Computed values

| Crystal | Space group | Method | Calculated Eg [eV] |
|---|---|---|---|
| Ni1 W3 | Pm-3n, No. 223 | AM05 | 0.00 |